Calculated properties

| Formula | System | Method | Remark | Change in the cell's dipole moment on adsorption (positive if its positive end points outward) [e Å] | Zero-point correction to the adsorption energy [eV] | Harmonic entropy of adsorption (250 °C, 1 bar) [J/(mol K)] |
|---|---|---|---|---|---|---|
| amorphous Al2O3 with 7.2×10¹⁴ OH/cm² | MoCl5 adsorbed, 1.11 nm² periodic slab model | r2SCAN+rVV10 | includes a rearrangement of the surface; one patch of a glass that a learned potential made; the reference surface relaxed to a lower form; the slab has a lower form | -1.11 | 0.02 | -188 |
| amorphous MoO3 with 4.1 × 10¹⁴ OH/cm² (model of Mo native oxide) | H2 adsorbed, 1.46 nm² periodic slab model | r2SCAN+rVV10 | one patch of a glass that a learned potential made | 0.00 | 0.07 | -83 |